First-principles data

Compound & Theory & Remark & Result \\
\hline
Ac(111) (Fm-3m)/InSe(0001) (P63/mmc) interface & r2SCAN+rVV10 & - & shortest distance across 3.16 Å; interface dipole -2.07 eV \\
P-3m1 Ta2C(0001) on I4/mmm BaO2(001), fit 2 & r2SCAN+rVV10 & - & shortest distance across 2.08 Å; interface dipole 0.242 eV \\
LiBr(100) (Fm-3m)/KPrTe2(0001) (R-3m) interface, coincidence cell 2 & r2SCAN+rVV10 with HSE06 band edges & 4f levels left out & valence offset (film less substrate) -4.38 eV; conduction offset (film less substrate) 0.152 eV \\
YPd3(111) (Pm-3m)/RbErO2(0001) (R-3m) interface & r2SCAN+rVV10 & this method failed a lab check: work of separation & work of separation 0.396 J/m² \\
NaYS2(0001) (R-3m)/LuVO4(100) (I41/amd) interface & r2SCAN+rVV10 with HSE06 band edges & - & valence offset (film less substrate) 3.47 eV; conduction offset (film less substrate) 2.23 eV \\
Cr2O3(0001) (R-3c)/AlPO4(0001) (P3121) interface & r2SCAN+rVV10 with HSE06 band edges & - & valence offset (film less substrate) 2.13 eV; conduction offset (film less substrate) -1.17 eV \\
MoSi2N4 on InSe & r2SCAN+rVV10 with HSE06 band edges & this method failed a lab check: barrier for holes & hole barrier from the lower sheet into the upper -0.465 eV \\
HoS(100) (Fm-3m)/ZrPtGe(100) (Pnma) interface & r2SCAN+rVV10 & - & work of separation 2.21 J/m²; shortest distance across 2.50 Å; contact potential -1.25 eV \\